Calculated properties

Calculations on ZrPt2S3Se3 in P3m1 with HSE06+D3 yield a lattice constant a of 3.642 Å, a lattice constant c of 16.77 Å, a density of 7.019 g/cm³ and a mean distance to the nearest neighbour of 2.481 Å.
Calculations on Ca2Au2Ga3Al in Cm (at 8 GPa) with DFT (r2SCAN) yield a lattice constant a of 10.04 Å, a lattice constant b of 4.377 Å, a lattice constant c of 6.565 Å, a density of 8.181 g/cm³, a mean distance to the nearest neighbour of 2.659 Å and a shortest distance from Au to its first shell of neighbours of 2.585 Å.
With DFT (PBEsol), we obtain for PtFeMnTi in Pmmm (ε_[001] = -1.2%, uniaxial) a lattice constant a of 3.458 Å, a lattice constant b of 3.894 Å, a lattice constant c of 3.927 Å, a density of 11.11 g/cm³, a mean distance to the nearest neighbour of 2.604 Å and a shortest distance from Fe to its first shell of neighbours of 2.604 Å.
Calculations on Pt5InGe in P4/mmm (-0.75% biaxial strain in the (001) plane) with DFT (r2SCAN) yield a lattice constant a of 3.961 Å, a lattice constant c of 7.247 Å, a density of 16.98 g/cm³, a mean distance to the nearest neighbour of 2.595 Å, a shortest distance from In to its first shell of neighbours of 2.801 Å and a longest distance from In to its first shell of neighbours of 2.870 Å.
Calculations on ZrGeO4 in Cmmm with DFT (PBEsol) yield a lattice constant a of 6.537 Å, a lattice constant b of 6.679 Å, a lattice constant c of 3.060 Å, a density of 5.664 g/cm³ and a mean distance to the nearest neighbour of 1.942 Å.
With DFT (r2SCAN), we obtain for GaBr2I in P63/mmc a lattice constant a of 4.649 Å, a lattice constant c of 17.30 Å, a density of 3.655 g/cm³ and a mean distance to the nearest neighbour of 2.824 Å.
With DFT (r2SCAN), we obtain for AlBaBr6 in Fm-3m (under 6 GPa) a lattice constant a of 10.60 Å, a density of 3.586 g/cm³, a mean distance to the nearest neighbour of 2.447 Å, a shortest distance from Br to its first shell of neighbours of 2.379 Å, a longest distance from Br to its first shell of neighbours of 2.379 Å and a change in volume of -17.71 %.
Calculations on Cr3V3Sb2 in R32 (under 20 GPa) with DFT (r2SCAN) yield a lattice constant a of 6.632 Å, a lattice constant c of 8.136 Å, a density of 8.879 g/cm³, a mean distance to the nearest neighbour of 2.411 Å, a shortest distance from Sb to its first shell of neighbours of 2.604 Å and a longest distance from Sb to its first shell of neighbours of 2.644 Å.
With DFT (r2SCAN), we obtain for Bi2AgPd9 in P4/mmm (under 2 GPa) a lattice constant a of 4.039 Å, a lattice constant c of 12.06 Å, a density of 12.52 g/cm³, a mean distance to the nearest neighbour of 2.813 Å, a shortest distance from Bi to its first shell of neighbours of 2.807 Å and a longest distance from Bi to its first shell of neighbours of 2.943 Å.
Calculations on TaTlCsCl6 in P3m1 (-3% equibiaxial strain in (0001)) with DFT (r2SCAN) yield a lattice constant a of 6.896 Å, a lattice constant c of 6.103 Å, a density of 4.829 g/cm³, a mean distance to the nearest neighbour of 2.617 Å, a shortest distance from Tl to its first shell of neighbours of 3.288 Å and a longest distance from Tl to its first shell of neighbours of 3.452 Å.
With DFT (r2SCAN), we obtain for Cu5Ni in Cmmm (under 5 GPa) a lattice constant a of 3.545 Å, a lattice constant b of 10.53 Å, a lattice constant c of 3.513 Å, a density of 9.533 g/cm³, a mean distance to the nearest neighbour of 2.475 Å and a shortest distance from Ni to its first shell of neighbours of 2.474 Å.
Calculations on RbBaRhF6 in F-43m with hybrid DFT (HSE06) yield a lattice constant a of 8.337 Å, a density of 5.040 g/cm³ and a mean distance to the nearest neighbour of 2.185 Å.